Simulation summary

According to ωB97X-V, the product complex of the gas-phase ligand exchange Mo(N(CH3)2)4 + AlCl3 → Mo(N(CH3)2)3Cl + Al(N(CH3)2)Cl2 (singlet) (remark: spin-contaminated) has a distance between the Mo and N atoms whose bond is broken in the reaction of 2.34 Å, a Mayer bond index of the Mo-N bond that the reaction cleaves of 0.39, a distance between the Al and Cl atoms whose bond is broken in the reaction of 4.85 Å, a Mayer bond index of the Al-Cl bond that the reaction cleaves of 0.00, a separation of the molybdenum and chlorine atoms between which the reaction forms a bond of 2.38 Å and a Mo-Cl MBO (bond formed on reaction) of 1.02.